r2SCAN predicts that Ta3Ga2 (P4/mbm) has a D_calc of 13.80 g/cc, a formation energy ΔE_cp relative to the most competing phases of -41 meV atom⁻¹, a cohesive energy E_c of 6.27 eV per atom and a N(E_F) of 0.29 per eV per atom.
r2SCAN+U+rVV10 gives FeCrBr4 (P21212) a D_calc of 4.62 g/cc and a formation energy ΔE_cp relative to the most competing phases of 43 meV atom⁻¹.
In experiments on ZrSi (Pnma), the density is 5.6 g/cm³. r2SCAN gives CrB-type ZrSi a D_calc of 5.62 g/cc, a cohesive energy E_c of 6.16 eV per atom and a N(E_F) of 0.244 per eV per atom.
r2SCAN gives Mn5Co2PtAs2 (P42/mmc) a D_calc of 8.61 g/cc, a cohesive energy E_c of 4.09 eV per atom and a N(E_F) of 0.22 per eV per atom.
r2SCAN gives BaSrSiO4 (Pnma) a D_calc of 5.09 g/cc, a formation energy ΔE_cp relative to the most competing phases of -13 meV atom⁻¹ and a cohesive energy E_c of 6.13 eV per atom.
r2SCAN+rVV10 gives RbTiF4 (Pmma) a D_calc of 3.67 g/cc and a cohesive energy E_c of 5.09 eV per atom.
PBE gives La2WO6 (C2/c) a D_calc of 6.72 g/cc, a formation energy ΔE_cp relative to the most competing phases of 75 meV atom⁻¹ and a cohesive energy E_c of 6.91 eV per atom.
r2SCAN+rVV10 gives B3Se2S3I4 (Pm) (without spin polarization) a D_calc of 3.64 g/cc and a cohesive energy E_c of 3.51 eV per atom.
r2SCAN+U gives NaLa4NiO8 (C2/m) a D_calc of 6.54 g/cc and a formation energy ΔE_cp relative to the most competing phases of 26 meV atom⁻¹.
r2SCAN gives NbRh2Be (P4/mmm) a D_calc of 9.72 g/cc, a formation energy ΔE_cp relative to the most competing phases of 26 meV atom⁻¹, a cohesive energy E_c of 5.82 eV per atom and a N(E_F) of 0.65 per eV per atom.
r2SCAN gives LaRhTe (Pnma) a D_calc of 8.23 g/cc, a cohesive energy E_c of 5.16 eV per atom and a N(E_F) of 0.03 per eV per atom.
PBE predicts that Be4WN4 (R3m) has a D_calc of 6.52 g/cc, a formation energy ΔE_cp relative to the most competing phases of -14 meV atom⁻¹ and a cohesive energy E_c of 5.84 eV per atom.
r2SCAN gives LiHf2Zr3Ga3 (P63/mcm) a D_calc of 8.19 g/cc, a formation energy ΔE_cp relative to the most competing phases of 57 meV atom⁻¹, a cohesive energy E_c of 4.88 eV per atom and a N(E_F) of 0.73 per eV per atom.
r2SCAN+D4 gives As4O4F12 (C222) a D_calc of 3.53 g/cc and a formation energy ΔE_cp relative to the most competing phases of -11 meV atom⁻¹.
r2SCAN gives ReCoSi (Cmcm) a D_calc of 13.06 g/cc, a formation energy ΔE_cp relative to the most competing phases of 42 meV atom⁻¹, a cohesive energy E_c of 5.92 eV per atom and a N(E_F) of 0.62 per eV per atom.
r2SCAN gives LiCa2In (Fm-3m) a D_calc of 2.92 g/cc, a formation energy ΔE_cp relative to the most competing phases of -17 meV atom⁻¹, a cohesive energy E_c of 2.42 eV per atom and a N(E_F) of 0.55 per eV per atom.